First-principles data

crystal & symmetry & case & method & density of states within about 0.2 eV of the Fermi level [states/eV per atom] \\
\hline
strontium copper oxide (SrCuO$_2$) & #63 & under 7.5 GPa pressure & LDA+U & 0.166 \\